Simulation summary

BaCaBiBr [R-3m], uniaxial strain ε = -4.5% along [1-100]
functional: HSE06
calculated smallest direct gap: 2.329 eV

Ca4Ir2Ni2AlGa [C2]
functional: HISS
calculated band gap: 0.00 eV

TiSnPtS6 [Cm]
functional: r²SCAN+rVV10
volume: 20.5 Å³ per atom

PtRuCu2Al6 [P3m1]
functional: MACE-MPA-0 (machine-learned potential)
remark: without LO-TO splitting
highest zone-center phonon: 362 cm⁻¹

Co4NiPt4Cu [Cm], at 1.5 GPa
functional: HSE06
magnetic moment: 1.02 μB per atom

calcium metagermanate wollastonite [P-1]
functional: PBEsol
calculated band gap: 3.53 eV

CaPdGa4 [Cmcm]
functional: PET-OMat-S (machine-learned potential)
formation energy: -0.50 eV per atom

Mg5Mn2Se3Te4 [R3m]
functional: PET-OMat-S+D3(BJ) (machine-learned potential)
volume: 29.2 Å³ per atom

WTa2Al8 [C2/m], -3% uniaxial strain along [001]
functional: PET-MAD-S 1.6 (machine-learned potential)
volume: 15.2 Å³ per atom

MnFe5Pd2 [Pmmm]
functional: SevenNet-0 (machine-learned potential)
remark: doubtful: it relaxed to a cell whose proportions differ from the given one's by over 8%
lowest optical phonon at the zone centre (negative if imaginary): -125.7 cm⁻¹

BaRh3Sn2 [P6/mmm]
functional: HSE06
bulk modulus: 116 GPa

CuIn2Bi [R3m], ε_biax = +2.4% in the (0001) plane, all other strains zero
functional: r2SCAN
density of states within about 0.2 eV of the Fermi level: 0.412 states/eV per atom
mean Fermi velocity: 9.321 10⁵ m/s
mean in-plane stress, positive in tension: 2.562 GPa